1. amorphous In-Ga-Zn oxide (In:Ga:Zn = 2:1:3), Zn atom (bonded to 3 O; to 4 O without the defect; 2.41 Å from the defect) at an O vacancy holding one H (charge +1; as H on metal; the missing O was bonded to 1 In, 1 Ga and 2 Zn; nearest metals Ga at 1.8 Å, Zn at 2.0 Å, Zn at 2.4 Å, In at 2.6 Å and Zn at 3.5 Å): DFT-r2SCAN (remark: such values missed their lab check; a learned potential made the glass) ⁶⁷Zn NMR quadrupolar coupling parameter C_Q 52.5 MHz, quadrupole asymmetry parameter η 0.26